DFT results

- In2ScPd3 (P4/mmm): BEEF-vdW wavenumber of the lowest-lying optical phonon at the Brillouin zone centre (negative if imaginary) 58.10 cm^-1
- C20H10N2 (P-1, no. 2), at 4 GPa: evGW0@r²SCAN theoretical energy band gap 2.00 eV
- molybdenum diphosphide (Cmc21, no. 36), +1.6% biaxial strain in the (001) plane: SG4 density of states N(E) averaged over approximately EF ± 0.2 eV 0.179 states/eV per atom, E_strained − E_unstrained 8.621 meV atom⁻¹, average in-plane normal stress (+ tensile, − compressive) 6.095 GPa
- NbFePb2O6 (Fm-3m, no. 225): PBEsol (remark: not the ground state) density of states N(E) averaged over approximately EF ± 0.2 eV 0.200 states/eV per atom, spin polarization near the Fermi level 12.48 %, largest on-site spin moment 3.895 Bohr magnetons [measured: PbFe0.5Nb0.5O3 (alloy, rhombohedral perovskite, R3): ordered moment = 0.8 μB (polycrystal, for Fe, 77 K, neutron diffraction)]
- PtSeS (P2/m, no. 10), P2/m order with 58% unlike pairs: r²SCAN+D3(BJ) ΔEf -0.47 eV/atom
- scheelite-type strontium molybdate, at 16 GPa: r2SCAN (remark: doubtful: two programs disagree under PBEsol) hole eff. mass (directional harmonic avg.) 2.256 m₀
- C5H13N3O3 (P-1), +1% biaxial strain in the (001) plane: rev-vdW-DF2 (remark: doubtful) conduction-band effective mass 6.33 m₀
- CH4N2Se (P-421m, no. 113), +3% biaxial strain in the (001) plane, other dimensions held: r²SCAN+D3(BJ) (remark: doubtful) hole eff. mass (directional harmonic avg.) 2.335 m₀
- InLu2Si2 (Immm, no. 71): PET-OMat-S (machine-learned potential) (remark: without LO-TO splitting) highest Γ-point phonon frequency 405 cm^-1
- AlBaTe2F (P4/mmm, no. 123): r2SCAN C33 98.37 GPa, C44 36.12 GPa, VRH Poisson's ratio 0.229, longitudinal wave velocity of the polycrystalline aggregate 4.218 km s⁻¹, transverse acoustic velocity vT in polycrystalline form 2.500 km s⁻¹, ΘD (elastic) 278.0 K
- InAlO3 (R3c), -0.5% biaxial strain in the (0001) plane: rev-vdW-DF2 theoretical direct gap Eg,dir 2.558 eV
- Mg4Ge3Se5Te2 (R3m), -2% biaxial strain in the (0001) plane: r2SCAN atomic volume 22.2 Å³ per atom
- NbTi3N (Pm-3m, no. 221): RPA@r²SCAN ΔEf -0.72 eV/atom
- VAuS2 (R-3m, no. 166): v2-sregTM density of states N(E) averaged over approximately EF ± 0.2 eV 0.514 states/eV per atom, ⟨vF⟩ 3.303 10⁵ m/s
- AlSc2N3 (Cmc21, no. 36): PET-OMAD-S (machine-learned potential) ΔEf -1.72 eV/atom
- Sr2NiCuAs2 (P-6m2): MACE-MPA-0 (machine-learned potential) wavenumber of the lowest-lying optical phonon at the Brillouin zone centre (negative if imaginary) 72.36 cm^-1